Calculated properties

thermal ALD of Ni2Al3 on Al-terminated Ni2Al3(10-11) from NiCp2, then AlI3, then H2, doses: 10 Pa for 2 s then 100 Pa for 10 s then 100 Pa for 10 s, with 5 s purges by a mean-field microkinetic model on optB88-vdW//rev-vdW-DF2 (worse than guessing on published processes) (remark: this model missed its lab check; the model has no sink for the precursor's carbon, so any that stays limits growth; no growth of Ni2Al3; that may be false, as this functional puts deposition too far uphill) -> net Al GPC at 100 °C 0.00 atoms/nm², net Ni GPC at 100 °C 0.00 atoms/nm²
thermal ALD of CuAl2 on Al/Cu-terminated θ-CuAl2(101) from Cu(hfac)2, then Al(CH3)3, then H2, doses: 10 Pa for 2 s then 100 Pa for 10 s then 100 Pa for 10 s, with 5 s purges, hfac: hexafluoroacetylacetonate by a mean-field microkinetic model on optB88-vdW//rev-vdW-DF2 (worse than guessing on published processes) (remark: this model missed its lab check; the precursor already loosens a ligand as it lands; the model has no sink for the precursor's carbon, so any that stays limits growth; saturation is unsure, as dense layers rebuild the surface; no growth of CuAl2, with solid AlF3 favoured; that may be false, as this functional puts deposition too far uphill) -> net Al GPC at 100 °C 0.00 atoms/nm², net Cu GPC at 100 °C 0.00 atoms/nm²
thermal ALD of CuAl on Al/Cu-terminated η2-CuAl(001) (axes b < c < a) from [CuI]3, then Al(CH3CH(CH2)CH3)3, doses: 10 Pa for 2 s then 100 Pa for 10 s, with 5 s purges by a mean-field microkinetic model on rev-vdW-DF2 (worse than guessing on published processes) (remark: this model missed its lab check; growth may be false or begin too cold, as the functionals may put it too far downhill; growth from the precursor alone may be false; unlimited, CVD-like growth from an endless supply of gas, off the film's composition; the amount may depend on the film's assumed reach; the co-reactant alone keeps depositing its own metal) -> net Al GPC at 200 °C 36000 atoms/nm², net Cu GPC at 200 °C 400 atoms/nm²
thermal ALD of NiAl on Al/Ni-terminated NiAl(110) from Ni(CO)4, then Al(CH3)2Cl, then H2, doses: 10 Pa for 2 s then 100 Pa for 10 s then 100 Pa for 10 s, with 5 s purges by a mean-field microkinetic model on optB88-vdW//rev-vdW-DF2 (worse than guessing on published processes) (remark: this model missed its lab check; growth from the precursor alone may be false; the model has no sink for the precursor's carbon, so any that stays limits growth; unlimited, CVD-like growth from an endless supply of gas, off the film's composition, with solid C favoured) -> net Al GPC at 400 °C 240 atoms/nm², net Ni GPC at 400 °C 160000 atoms/nm²